First-principles data

We ran TASK on MgPb3S3Se (space group R3m) and found that its E_onset (α = 10 μm⁻¹) is 3.062 eV, its reflectance R at λ = 589 nm is 29.06 %, its index of refraction n for 589 nm light is 3.339, its extinction coefficient k at 589 nm is 0.029, its index of refraction n for 193 nm light is 1.196 and its extinction coefficient k at 193 nm is 1.849.
We ran MACE-MPA-0 (machine-learned potential) on Fe7Sn7F34 (space group C2/m) (remark: not the ground state) and found that its minimum optical phonon frequency ω_min at the Γ point (imaginary modes negative) is -42.48 1/cm.
When SmNiRuGe2 (space group #119) is calculated with MVS, the near-Fermi-level density of states (DOS, window half-width ≈ 0.2 eV) is 1.186 states/eV per atom, the spin polarization P close to the Fermi level is 64.63 % and the maximum local spin moment is 5.348 μB.
When Ag8Ni (space group I4/mmm) is calculated with r2SCAN meta-GGA, the elastic tensor component C33 is 133.3 GPa, the elastic tensor component C44 is 54.44 GPa, the ν (Hill average) is 0.365, the longitudinal wave speed cL in a polycrystal is 3.885 km/s, the shear sound speed (polycrystalline) is 1.791 km/s and the Debye temperature derived from elastic moduli is 236.0 K.
We ran RPA@r2SCAN on Ca2ZnO3 (space group P-3m1) (remark: doubtful: it includes the strain energy of another functional's geometry) and found that its formation enthalpy is -2.66 eV atom⁻¹.
When ScSiTe3 (space group #148) is calculated with SevenNet-0+D3(BJ) (machine-learned potential), the formation enthalpy is -0.70 eV atom⁻¹.
When ordered Sn0.5Si0.5P (space group #122) is calculated with DFT (PBEsol), the near-Fermi-level density of states (DOS, window half-width ≈ 0.2 eV) is 0.119 states/eV per atom.
When C14H8Se2 (space group #61) (at p = 4 GPa) is calculated with HSE06+D3, the calculated minimum direct band gap is 2.873 eV and the hole effective mass (harmonic mean over directions) is 0.973 m_e.
When Ag4NiIn3 (space group #10) (+2% (100) biaxial strain) is calculated with r2SCAN meta-GGA, the longest Ag bond length in the first coordination shell is 3.885 Å.
We ran DFT (PBEsol) on Mo3NbAl2N2 (space group #156) and found that its volume is 12.9 Å3/atom.
We ran DFT (PBEsol) on Rb3ErV2O8 (space group P-3m1) (+1.2% biaxial strain in the (11-20) plane) (remark: not the ground state) and found that its maximum local spin moment is 2.878 μB, its ΔE vs. the undeformed cell is 0.950 meV per atom and its average in-plane stress (tensile positive) is 1.020 GPa.
We ran r2SCAN+D3(BJ) on Mo3S4Se2 (space group #8) and found that its hole effective mass (harmonic mean over directions) is 0.772 m_e.
When CrMo2C2 (space group #166) is calculated with DFT (PBEsol), the net magnetic moment μ is 0.22 μB per atom.
We ran r2SCAN meta-GGA on Li2CrBr4 (space group #12) (-0.8% (010) biaxial strain) and found that its conduction-band effective mass is 1.69 m_e.
We ran DFT (PBEsol) on Ba2Cu6In (space group #164) and found that its volume is 19.5 Å3/atom.
When MgGeIn2O5 (space group #156) (with the lattice vectors of CdGeIn2O5) is calculated with r2SCAN+rVV10, the mean nearest-neighbour distance is 2.192 Å and the mean Mg-site bond distance (CN = 6) is 2.224 Å.
We ran DFT (PBEsol) on SrAgTeF (space group #129) and found that its formation enthalpy is -1.95 eV atom⁻¹.
We ran HSE06 hybrid DFT on SrHg2InBi (space group C2/m) (+2% biaxial strain in the (010) plane) and found that its calculated energy band gap is 0.00 eV.
We ran PET-OMat-S (machine-learned potential) on Sc2GaAlN4 (space group #99) and found that its volume is 10.5 Å3/atom.
When MgAlInSiO6 (space group #146) is calculated with HSE06 hybrid DFT, the calculated energy band gap is 5.44 eV.
When PdTe (space group P63mc) is calculated with HSEsol (remark: doubtful: it relaxed to a cell whose proportions differ from the given one's by over 8%), the calculated energy band gap is 0.00 eV. When PdTe (NiAs type, P63/mmc) is measured, the band gap is 0 eV (a metal, no gap).
We ran HSE06+BSE on K2FeF5 (space group #123) and found that its binding energy Eb of the lowest-energy direct exciton is 2.335 eV and its first bright exciton energy EX is 3.287 eV.
We ran r2SCAN meta-GGA on Al8PAs5Sb2 (space group #160) and found that its hole effective mass (harmonic mean over directions) is 0.296 m_e.
When Hf3PtS8 (space group #164) is calculated with HSE06+D3(BJ), the calculated energy band gap is 1.51 eV.
We ran DFT (PBEsol) on CuAuAgIn (space group #119) (at p = 6 GPa) and found that its calculated energy band gap is 0.00 eV.
We ran BEEF-vdW on Ti5Al3C (space group #193) and found that its near-Fermi-level density of states (DOS, window half-width ≈ 0.4 eV) is 0.916 states/eV per atom.
When CuSnO2 (space group #12) (-4.5% (010) biaxial strain) is calculated with GW (G0W0@r2SCAN), the calculated energy band gap is 1.87 eV.
We ran DFT (PBEsol) on Nb2MoAl7Co (space group #8) and found that its bulk elastic modulus is 145 GPa.
We ran DFT (PBEsol) on AgF2H (space group #166) (at p = 8 GPa) and found that its static dielectric constant κ is 9.6.
We ran r2SCAN meta-GGA on EuHg (space group Pm-3m) (started as CsCl type) and found that its net magnetic moment μ is 3.57 μB per atom.
We ran DFT (PBEsol) on In5P2Sb3 (space group Imm2) and found that its calculated energy band gap is 0.00 eV.
When Ag7Au2Sn3 (space group #156) is calculated with PBEsol+D3(BJ), the near-Fermi-level density of states (DOS, window half-width ≈ 0.4 eV) is 0.311 states/eV per atom.